First-principles data

[DFT (r2SCAN)] Cu₇In₆ (No. 166): volume per atom = 16.5 Å³ per atom
[DFT-LDA] (112̄0)-oriented CoNi surface (No. 187), 7.4 Å slab: net magnetization = 1.21 Bohr magnetons per atom